First-principles data

1. AgBiCsRb (space group Amm2, no. 38): DFT-PBEsol mean electron mass 0.18 electron masses
2. Ag2TcF6 (space group P-3m1): r2SCAN-L (remark: doubtful: the average over energy may be far from the value at the Fermi level itself, and can even change the other way) density of states within about 0.2 eV of the Fermi level 1.650 states/eV per atom
3. CrFeGaRu (space group F$\bar{4}$3m, no. 216): PBEsol+DMFT largest lasting moment of a d shell in the paramagnet 1.424 μB, largest instantaneous moment of a d shell 2.378 μB, mass enhancement of the quasiparticles 2.413
4. AgCuIn$_8$Ni$_2$ (space group P422, no. 89): DFT-PBEsol volume 19.2 Å³ per atom
5. HfTi2PdNi3P4 (space group Pm), +2% biaxial strain in the (001) plane, other dimensions held: PET-MAD-S 1.6 (machine-learned potential) energy relative to the unstrained cell 12.03 meV/atom, mean in-plane stress, positive in tension 6.490 GPa
6. ordered Cs$_{0.5}$Rb$_{0.5}$KPtTe$_2$ (space group C2, no. 5): DFT-HSE06 calculated band gap 1.66 eV
7. CdHg$_3$Mg$_2$O$_6$ (space group C2/m, no. 12): evGW0@PBEsol calculated smallest direct gap 3.247 eV
8. MoTa$_7$ (space group I4/mmm, no. 139), +1% (001) biaxial strain: TM volume 17.7 Å³ per atom
9. CdSnTe$_2$ (space group R3m, no. 160): DFT-r2SCAN hole mass (harmonic mean over directions) 0.400 m_e
10. Cl$_4$I$_2$TeTl$_2$ (space group I4/m, no. 87): sX-LDA calculated band gap 2.06 eV
11. CoNi$_9$Sn$_2$ (space group P4/mmm, no. 123): PBEsol+DMFT calculated band gap 0.00 eV
12. Ca2ScMoO6 (space group C2/m): MS-PBEl density of states within about 0.2 eV of the Fermi level 0.182 states/eV per atom
13. HfSe$_4$Sr$_2$ (space group I4/mmm, no. 139): PET-MAD-S 1.6 (machine-learned potential) elastic constant C44 19.53 GPa, Poisson's ratio (Hill average) 0.293, longitudinal speed of sound in a polycrystal 4.018 km/s, transverse speed of sound in a polycrystal 2.173 km/s, elastic Debye temperature 234.3 K
14. CaO$_8$Pd$_4$ (space group R$\bar{3}$m, no. 166), +3% biaxial (0001) strain at constant perpendicular cell length: BEEF-vdW energy relative to the unstrained cell 18.83 meV/atom, mean in-plane stress, positive in tension 6.661 GPa
15. Na$_3$Te$_4$V (space group P$\bar{4}$3m, no. 215): DFT-r2SCAN hole mass (harmonic mean over directions) 2.319 m_e
16. Rb3NiO2 (space group P42/mnm), +2.25% uniaxial strain along [110]: DFT-HSE06 largest spin moment on one atom 0.949 μB
17. C$_{16}$H$_{24}$B$_2$P$_2$ (space group P$\bar{1}$, no. 2): HSE06+D3(BJ) (remark: doubtful) hole mass (harmonic mean over directions) 2.219 m_e
18. Fe$_3$GeO$_4$ (space group I$\bar{4}$2m, no. 121), at a pressure of 1.5 GPa: DFT-PBEsol (remark: not the ground state) volume 12.4 Å³ per atom
19. ordered In$_{0.125}$Al$_{0.875}$P$_{0.25}$As$_{0.75}$ (space group Pm, no. 6): PET-OMAD-S (machine-learned potential) bulk modulus 69 GPa
20. LaAg5S4 (space group C2/m): DFT-r2SCAN volume 22.2 Å³ per atom
21. ordered Ta$_{0.5}$Nb$_{0.5}$Co$_2$Mo (space group P$\bar{4}$m2, no. 115): PET-OMat-S (machine-learned potential) (remark: without LO-TO splitting) top optical phonon 233 cm⁻¹
22. Cu$_3$Ti$_2$ (space group P4/nmm, no. 129), +3.6% biaxial (001) strain at constant perpendicular cell length: DFT-HSE06 calculated band gap 0.00 eV
23. Mn2Co5Pt (space group P4mm): WC net moment 1.91 μB per atom
24. Ca$_2$Ga$_4$LaSi$_4$Y (space group C2/m, no. 12): DFT-r2SCAN calculated band gap 0.00 eV
25. Ge$_4$Nb$_3$Ti$_3$ (space group Amm2, no. 38): DFT-PBEsol volume 15.9 Å³ per atom
26. C$_4$H$_4$I$_2$ZnN$_2$ (space group C2/c, no. 15): rVV10 mean distance from the Zn site to its 4 nearest neighbours 2.554 Å
27. Cu$_2$PtSc$_2$ (space group I4/mmm, no. 139), -1.6% uniaxial strain parallel to [110]: DFT-HSE06 density of states within about 0.2 eV of the Fermi level 0.342 states/eV per atom
28. CHf$_4$O (space group I4$_1$md, no. 109): DFT-HSE06 density of states within about 0.4 eV of the Fermi level 0.311 states/eV per atom, energy relative to the Cmmm structure -4.51 meV/atom
29. L12 Al$_3$Ti (space group Pm$\bar{3}$m, no. 221), +0.75% (001) biaxial strain: DFT-HSE06 calculated band gap 0.00 eV [experiment: unstrained Al3Ti (phase not stated): band gap 0 eV (metallic, no gap)]
30. AgGaOS (space group P1, no. 1), ordered P1 structure with 55% unlike-atom pairs: DFT-PBEsol (remark: doubtful: a label or description may not fit the structure that was computed) energy of formation -0.85 eV per atom
31. Al$_2$PtTi$_6$ (space group P$\bar{6}$2m, no. 189): MACE-MPA-0 (machine-learned potential) shear modulus (Hill average) 46.70 GPa, Young's modulus (Hill average) 125.5 GPa, elastic constant C11 211.0 GPa, elastic constant C12 115.4 GPa, elastic constant C13 112.8 GPa, elastic constant C33 139.5 GPa
32. Ni$_3$Pd (space group C2/m, no. 12), ferromagnetic configuration: DFT-PBEsol calculated band gap 0.00 eV